* As2AuPd8 in C2/m, monoclinic: r²SCAN unscreened Drude plasma frequency ħω_p 3.88 eV, minimum unscreened plasma energy over polarizations 3.71 eV, Q_LSP (−ε′/ε″) at 633 nm 0.25, absorptance averaged over the solar spectrum in the opaque limit 39 %, VLT (10 nm film) 26 %, width of the photon-energy range with hyperbolic dispersion 0.00 eV